LiSnSe2 (No. 2) | DFT-r2SCAN | atomic volume: 28 Å^3/atom
ordered Nb5Sn1.5Ge1.5 (No. 42) | DFT-r2SCAN | atomic volume: 18 Å^3/atom